DFT results

Task: estimate the r²SCAN+rVV10 result for Ag3Br2Cl4 (C2/m).
Answer: hole effective mass along b 0.91 m_0, hole mass along an axis tilted 3° from [101] 1.8 m_0 and hole mass along an axis tilted 8° from [10−1] 3.8 m_0

Task: estimate the r²SCAN result for Pt₂B (P2₁/c, monoclinic) (remark: metallic, and in good metals electrons carry most of the heat).
Answer: Pugh's ratio B/G 4.73, compressional wave velocity 4.28 km/s, transverse wave speed c_T 1.74 km/s, average sound speed v_avg 1.97 km/s, T_D 249 K and minimum phonon thermal conductivity 0.78 W/mK

Task: estimate the r²SCAN result for HfTa5W6 (Immm).
Answer: density of states at the Fermi energy 0.86 per eV per atom

Q: What does r²SCAN give for MoFeP (P-62m)?
A: The formation energy from the elements is -0.43 eV per atom.